DFT results

## MoAg2Cu in I4/mmm, #139
MACE-MPA-0 (machine-learned potential) results
atomic volume: 16.1 Å^3/atom

## Ta2P3 in P-6m2, #187
r²SCAN+SOC results
atomic volume: 16.9 Å^3/atom

## Ag4Pt2GaSi in P-6m2
HISS results
atomic volume: 17.3 Å^3/atom

## Ca3AlO in Pm-3m, #221, -0.5% uniaxial deformation along [110]
r2SCAN meta-GGA results
avg. NN distance rNN: 2.606 angstrom